Calculated properties

r2SCAN+rVV10 predicts that a surface O atom (bonded to H and 2 Al, and to Si of the adsorbate; level with the adsorbate-free surface's top heavy atom) beside the adsorbed product of the step O-H* + O-SiCl3* → (O)2SiCl2* + HCl (earlier: SiCl4 binds at O-H and loses Cl as HCl) on hydroxylated α-Al2O3(0001) (15.3 bridging OH/nm²) (surface coverage 0.73 nm⁻²) (remark: the product may have lower forms) has an internuclear distance of the oxygen-hydrogen bond of 0.97 Å, a shortest O-Al bond distance of 1.91 Å, a longest O–Al bond length of 2.05 Å and a d(O–Si_ads) of 2.02 Å.